FeAsO4 in Pmn21, (100) surface, 8.7 Å film
functional: DFT (r2SCAN)
remark: not the ground state
ionization potential: 7.56 eV